Simulation summary

| Formula | Space group | System | Method | Remark | Result |
|---|---|---|---|---|---|
| TiCr₂Te₄ | C2/m, monoclinic | - | r2SCAN+rVV10 | - | Cr-projected mean phonon frequency 188 cm^-1; Ti-projected mean phonon frequency 183 cm^-1; Te-projected mean phonon frequency 111 cm^-1 |
| Ga₅PdLa₃O₁₄ | P321, trigonal | mobile electrons | HSE06+SOC | The electrons are so heavy that they may hop rather than move in bands, which the calculation assumes | thermopower S with 1e+18 carriers/cm³ at room temperature -746 μV/K; thermopower S with 1e+19 carriers/cm³ at room temperature -547 μV/K; thermopower S with 1e+20 carriers/cm³ at room temperature -349 μV/K; thermopower S with 1e+21 carriers/cm³ at room temperature -148 μV/K |